Calculations on Ti₂Mo₅ [C2/m, #12] with PET-OMAD-S (machine-learned potential) yield a volume per atom of 15.3 Å3/atom.

Calculations on Ti₃RuZn₂ [P4/mmm, #123] (+3% uniaxial strain parallel to [001]) with DFT-r2SCAN yield an avg. transverse strain εT of -0.962 %.

Calculations on Sr₅PbTe₆ [P3̄1m, #162] with DFT (LDA) yield a calculated band gap of 1.96 eV.

Calculations on In4Al2P5As [P3m1] (+1.6% biaxial strain in the (0001) plane, other dimensions held) with DFT-r2SCAN yield a calculated Eg (direct) of 1.129 eV.